First-principles data

Ba<sub>2</sub>HfTe<sub>4</sub> (P2<sub>1</sub>/m), Sc-on-Hf substitution (Sc<sub>Hf</sub>), 1 in 4
functional: DFT-LDA
remark: doubtful: it includes the strain energy of another functional's geometry
substitutional energy: -0.37 eV

SrZrN2 (R-3m), neutral Zr-on-Sr antisite, 52-atom cell
functional: DFT (PBEsol)
calculated largest energy gap near the Fermi level: 0.402 eV
calculated HOMO-LUMO energy gap ΔE<sub>HL</sub>: 0.000 eV

tricalcium divanadate (Ca<sub>3</sub>V<sub>2</sub>O<sub>8</sub>) (R-3m)
functional: DFT (PBEsol)
CBM effective mass: 2.05 m₀

Nb<sub>5</sub>CrMn<sub>4</sub> (P4/mmm), (110) face, 6.4 Å film
functional: HSE12
net spin moment: 0.77 μ_B/atom

B2 RuAl, Bi substituting for Al, 1 in 16
functional: r²SCAN+SOC
substitutional energy: 3.16 eV

SnGeSi (Imma), (010) face, 8.4 Å film, hydrogen-capped
functional: HSE06 hybrid DFT
VBM depth below vacuum: 4.31 eV

GaBNP (Pmc2<sub>1</sub>), neutral P monovacancy (V<sub>P</sub>), 32-atom cell, from the pure elements
functional: r²SCAN+D3(BJ)
remark: doubtful: it includes the strain energy of another functional's geometry
energy of formation: 3.21 eV

Ti2IrSi2 (P4/mbm), (100) surface, 6.1 Å film
functional: HISS
electronic DOS in a window of about ±0.2 eV centered on the Fermi energy: 0.496 states/eV per atom

D019 Ti<sub>3</sub>Sn, Al-on-Sn substitution (Al<sub>Sn</sub>), 1 in 6
functional: r²SCAN-L
electronic DOS in a window of about ±0.4 eV centered on the Fermi energy: 1.150 states/eV per atom

CsPbBiCl6 (P312), (11-20) surface, 3.7 Å film
functional: r2SCAN meta-GGA
surface energy σ: 0.19 J/m^2

tetragonal Bi₂CuY (#129)
functional: PET-MAD-S 1.6 (machine-learned potential)
ΔE<sub>f</sub>: -0.49 eV atom⁻¹

Cu<sub>2</sub>ZnGeTe<sub>4</sub> (I-42m), As-on-Zn substitution (As<sub>Zn</sub>), 1 in 4
functional: r2SCAN meta-GGA
lattice constant a: 6.094 angstrom
lattice constant c: 11.94 angstrom
mean dopant–neighbour distance over the 4 closest atoms: 2.813 angstrom
lattice volume change on a per-atom basis: 1.889 %

Ba<sub>2</sub>CuZn (P6<sub>3</sub>/mmc)
functional: r2SCAN meta-GGA
electronic DOS in a window of about ±0.4 eV centered on the Fermi energy: 0.825 states/eV per atom

inverse spinel magnesium indate (Imma)
functional: HSE06 hybrid DFT
calculated largest energy gap near the Fermi level: 2.980 eV
calculated HOMO-LUMO energy gap ΔE<sub>HL</sub>: 2.980 eV

geikielite (magnesium metatitanate), Ru-on-Ti substitution (Ru<sub>Ti</sub>), 1 in 14
functional: r2SCAN meta-GGA
remark: doubtful
largest local magnetic moment (spin contribution): 1.302 Bohr magnetons

hexagonal zirconium(II) oxide, Co-on-Zr substitution (Co<sub>Zr</sub>) (3-fold site), 1 in 18
functional: r2SCAN meta-GGA
electronic DOS in a window of about ±0.4 eV centered on the Fermi energy: 0.219 states/eV per atom

InGa2N2As (P3m1)
functional: r2SCAN meta-GGA
electronic DOS in a window of about ±0.4 eV centered on the Fermi energy: 0.074 states/eV per atom

ordered Hf<sub>0.5</sub>Ti<sub>0.5</sub>Se<sub>2</sub> (Imma), (110) face, 12.9 Å film
functional: GAM
remark: doubtful: the gap is so narrow that the bands may be crossed or inverted
calculated direct gap E<sub>g</sub>,dir: 0.043 eV

Cs4RuO4 (I4/m), (001) surface, 8.8 Å film
functional: r2SCAN meta-GGA
remark: not the ground state
largest local magnetic moment (spin contribution): 1.184 Bohr magnetons

Ca<sub>2</sub>SnTe<sub>3</sub> (P-3m1), (11-20) face, 4.5 Å film
functional: HSE06 hybrid DFT
calculated band gap E<sub>g</sub>: 2.74 eV

HfTiSnS₆ (R3), 2D form, 1 layer
functional: r²SCAN+D3(BJ)
remark: doubtful
hole eff. mass (directional harmonic avg.): 0.292 m₀

VNi2Si3 (R3m), neutral Ni vacancy (next to 5 Si and 3 V), 24-atom cell, from the pure elements
functional: OFR2
remark: doubtful: it includes the strain energy of another functional's geometry
energy of formation: 1.68 eV

Nb2Ge (I4/mcm), neutral Ge vacancy, 24-atom cell, Nb-rich
functional: MS-B86bl
remark: doubtful: it includes the strain energy of another functional's geometry
energy of formation: 1.72 eV

LiNbIrAl (F-43m), (110) surface, 4.3 Å film
functional: HSE06 hybrid DFT
WF: 3.93 eV